{"compound": "magnesia (MgO)", "system": "Pb_Mg, charge +1, spin 1/2, about Oh symmetry, nucleus: Mg with 6 O at 2.06 to 2.16 Å, 3.06 Å from the atom with the most spin, mean of 12 alike", "method": "r2SCAN on HSE06 geometries", "²⁵Mg quadrupolar coupling constant C_Q [MHz]": 2.37, "site spin magnetisation (Voronoi-cell integration) [electrons]": -0.002}